Simulation summary

compound & case & functional & remark & result \\
\hline
the reaction NH2* + O* → NH* + OH* on Al/Co-terminated CoAl(110) & - & harmonic transition-state theory on r²SCAN+rVV10//rev-vdW-DF2 & the same calculation in rev-vdW-DF2 missed its lab check on barriers; a lower minimum lies just before the saddle; the slab's lower magnetic state isn't used & log10 of the forward rate constant in s⁻¹ (200 °C, per site at unit coverages) 5.3; log10 of the forward rate constant in s⁻¹ (300 °C, per site at unit coverages) 6.7; log10 of the forward rate constant in s⁻¹ (400 °C, per site at unit coverages) 7.6 \\
reaction of adsorbed IrF5 with adsorbed AlH3F to form adsorbed IrHF5 and AlH2F on Ir(111) & - & harmonic transition-state theory on RPBE//rev-vdW-DF2 & a bond is so stretched that an adsorbate may be little more than its pieces; the barrier may be far too high, as the path may not begin at the reactant's lowest pose; no saddle, and the path may rise further & log10 of the forward rate constant in s⁻¹ (200 °C, per site at unit coverages) -12.2; log10 of the forward rate constant in s⁻¹ (300 °C, per site at unit coverages) -7.9; log10 of the forward rate constant in s⁻¹ (400 °C, per site at unit coverages) -4.9; log10 of the backward rate constant in s⁻¹ (300 °C, per site at unit coverages) -4.9 \\
elementary step SiH2OC(CH3)(CHC(CH3)(O))* → acac* + SiH2* over the Co/Si-terminated CoSi(100) slab & acac: acetylacetonate & harmonic transition-state theory on rev-vdW-DF2 & this method missed its lab check on barriers; further bonds break past the saddle & log10 of the forward rate constant in s⁻¹ (200 °C) 1.3; log10 of the forward rate constant in s⁻¹ (300 °C) 3.4; log10 of the forward rate constant in s⁻¹ (400 °C) 4.9; log10 of the backward rate constant in s⁻¹ (300 °C, per site at unit coverages) 7.5 \\
SiH4(ads) → SiH3(ads) + H(ads) on acetylacetonate-covered Rh(111) (1.9 ligands/nm²) & 1.57 nm² cell, acac: acetylacetonate & harmonic transition-state theory on RPBE//rev-vdW-DF2 & an adsorbed state may be short-lived; it may split as it lands; the saddle is mainly another motion than the bond's breaking; the reactant is unbound in this method, so this means little & log10 of the forward rate constant in s⁻¹ (200 °C) 11.0; log10 of the forward rate constant in s⁻¹ (300 °C) 11.2; log10 of the forward rate constant in s⁻¹ (400 °C) 11.4 \\
reaction N2H4* → 2 NH2* on Ru(0001) precovered with 1.3 PhEt per nm² & 1.59 nm² cell, PhEt: ethylbenzene & harmonic transition-state theory on RPBE//rev-vdW-DF2 & - & log10 of the forward rate constant in s⁻¹ (200 °C) 10.4; log10 of the forward rate constant in s⁻¹ (300 °C) 10.9; log10 of the forward rate constant in s⁻¹ (400 °C) 11.3; log10 of the backward rate constant in s⁻¹ (300 °C, per site at unit coverages) -4.5 \\
dissociation of adsorbed CH2CHC(O)CHCHCHC into adsorbed CH2CHC(O)CHCCHC and H on Ni(111) & - & harmonic transition-state theory on optB88-vdW//rev-vdW-DF2 & the same calculation in rev-vdW-DF2 missed its lab check on barriers; close to its periodic image, so may depend on the cell's size & log10 of the forward rate constant in s⁻¹ (200 °C) 5.3; log10 of the forward rate constant in s⁻¹ (300 °C) 6.7; log10 of the forward rate constant in s⁻¹ (400 °C) 7.7 \\
bond scission in SiH3I* yielding SiH3* + I* on Si-terminated TiSi(210) (axes chosen so that b < c < a) & - & harmonic transition-state theory on optB88-vdW//rev-vdW-DF2 & the same calculation in rev-vdW-DF2 missed its lab check on barriers; it probably has a faster way to split & log10 of the forward rate constant in s⁻¹ (200 °C) 12.4; log10 of the forward rate constant in s⁻¹ (300 °C) 12.4; log10 of the forward rate constant in s⁻¹ (400 °C) 12.4; log10 of the backward rate constant in s⁻¹ (300 °C, per site at unit coverages) 11.3; log10 of the reaction probability per collision from the gas (300 °C) 0.0 \\
reaction MoO(PhEt)* → MoO* + PhEt* on Mo(110) & PhEt: ethylbenzene & harmonic transition-state theory on rev-vdW-DF2 & this method missed its lab check on barriers; the saddle has no imaginary mode on a rigid slab & log10 of the forward rate constant in s⁻¹ (200 °C) 5.7; log10 of the forward rate constant in s⁻¹ (300 °C) 6.9; log10 of the forward rate constant in s⁻¹ (400 °C) 7.8; log10 of the backward rate constant in s⁻¹ (300 °C, per site at unit coverages) 9.4 \\
CH2CHCC* → CHCHCC* + H* on Al/Rh-terminated RhAl(110) & - & harmonic transition-state theory on RPBE//rev-vdW-DF2 & - & log10 of the forward rate constant in s⁻¹ (200 °C) 5.4; log10 of the forward rate constant in s⁻¹ (300 °C) 6.6; log10 of the forward rate constant in s⁻¹ (400 °C) 7.4; log10 of the backward rate constant in s⁻¹ (300 °C, per site at unit coverages) 8.0 \\
reaction Al(CH3CH(CH2)CH3)2(acac)* → Al(CH3CH(CH2)CH3)(acac)* + CH3CH(CH2)CH3* on Al-terminated θ-CuAl2(001) & acac: acetylacetonate & harmonic transition-state theory on r²SCAN+rVV10//rev-vdW-DF2 & the same calculation in rev-vdW-DF2 missed its lab check on barriers; the saddle has no imaginary mode on a rigid slab & log10 of the forward rate constant in s⁻¹ (200 °C) 8.4; log10 of the forward rate constant in s⁻¹ (300 °C) 9.2; log10 of the forward rate constant in s⁻¹ (400 °C) 9.8; log10 of the backward rate constant in s⁻¹ (300 °C, per site at unit coverages) 4.7; log10 of the reaction probability per collision from the gas (300 °C) 0.0 \\
dissociation of adsorbed COOH into adsorbed CO2 and H on Ni/Si-terminated NiSi(010) (b < a < c setting) & - & harmonic transition-state theory on rev-vdW-DF2 & this method missed its lab check on barriers & log10 of the forward rate constant in s⁻¹ (200 °C) 8.8; log10 of the forward rate constant in s⁻¹ (300 °C) 9.5; log10 of the forward rate constant in s⁻¹ (400 °C) 10.0; log10 of the backward rate constant in s⁻¹ (300 °C, per site at unit coverages) 3.9 \\
WOF3* → WOF2* + F* on the Si-terminated tetragonal WSi2(112) surface & - & harmonic transition-state theory on rev-vdW-DF2 & this method missed its lab check on barriers; no saddle, as the path falls straight to the products & log10 of the forward rate constant in s⁻¹ (200 °C) 13.0; log10 of the forward rate constant in s⁻¹ (300 °C) 13.1; log10 of the forward rate constant in s⁻¹ (400 °C) 13.1; log10 of the backward rate constant in s⁻¹ (300 °C, per site at unit coverages) 8.8 \\